crystal; symmetry; system; theory; remark; surface energy [J/m²]
Mg3La2Co2; C2/m; (100) surface, slab thickness = 9.9 Å; DFT-r2SCAN; -; 0.72
Ta8Nb; I4/mmm; (110) surface, slab thickness = 20.9 Å; mBEEF; doubtful: it includes the strain energy of another functional's geometry; 2.43